{"compound": "CaYCuAu", "space_group": "Amm2, no. 38", "method": "r2SCAN", "ρλ along the worst axis [×10⁻¹⁶ Ω m²]": 27.1}
{"compound": "SrYb2(PO4)2·2H2O", "space_group": "C2/m", "method": "r2SCAN", "ρλ along the worst axis [×10⁻¹⁶ Ω m²]": 334}